Simulation summary

With BEEF-vdW, we obtain for Pd8 Ra3 in C2/m a volume of 25.5 Å³ per atom.

With r²SCAN, we obtain for MoS2: monolayer MoS2 with 1 Cl and 1 H added, and 1 S removed, structure 8ea67e an energy from the start of -1.74 eV.

Calculations on Mo3 Nb6 O38 Se6 in C2 with DD-RSH-CAM yield a computed band gap by DD-RSH-CAM of 5.50 eV.

Calculations on Br1 Cr1 O1 in Pmmn (compare: mixture) with BEEF-vdW against the same mixture yield an energy in BEEF-vdW above the mixture of its competing phases of 53 meV per atom.

With r²SCAN, we obtain for Ag4 Mg1 Pd1 Zn4 in R-3m a volume of 15.6 Å³ per atom.

With r²SCAN, we obtain for NaCN2H in Pbcm a net moment of 0.00 μB per atom.

Calculations on interstitial H in Tl2C2O5 in C2/c with the study of a defect (r2SCAN+rVV10, against HSE06's band edges) yield a defect's formation energy in mid-gap, under the growth that favours it of 0.89 eV.

With r²SCAN, we obtain for ScHf10N12 in C2/m a net moment of 0.00 μB per atom.

Calculations on Cu1 In5 S8 in F-43m with r2SCAN+rVV10 yield a density of 4.87 g/cm³, an energy above competing phases of -15 meV/atom and a cohesive energy of 3.75 eV/atom. When Cu0.5In2.5S4 (alloy, spinel, Fd-3m) is measured, the density is 4.85 g/cm³ (X-ray density).

Calculations on As1 Ni1 P1 in Pbca with r²SCAN yield a net moment of 0.00 μB per atom.

Calculations on Ba1 Ca1 in Pm-3m with r2SCAN+rVV10 yield a density of 2.76 g/cm³, a cohesive energy of 2.17 eV/atom and a states at Fermi level of 1.744 per eV per atom.

With r²SCAN, we obtain for EuCuSeF in P4/nmm an elongation of the equilibrium shape of 1, a flatness of the equilibrium shape of 1.19, a mean surface energy of the equilibrium shape of 0.53 J/m², a formation energy of a 5 nm particle of -2.122 eV per atom and a sphericity of the equilibrium shape of 0.88.

Calculations on Rh1 Si1 Y1 in Pnma with r2SCAN+rVV10 yield a net moment of 0.00 μB per atom.

With HSE06, with the vacuum from r2SCAN+rVV10, we obtain for the (001) surface of TaS2I2 in P-1 an ionisation energy by HSE06 of 5.70 eV and an electron affinity by HSE06 at the most stable face of 3.48 eV.

With r²SCAN, we obtain for interstitial O in ZrIrSn in F-43m a binding energy of one added O atom of 2.18 eV, a volume that one added O atom takes up of 8.8 Å³ and a change of the cell's net moment with one O atom added of 0.00 μB.

Calculations on Cl6 Na2 Sn1 in R-3 with DD-RSH-CAM with spin-orbit coupling yield a computed band gap of 6.62 eV.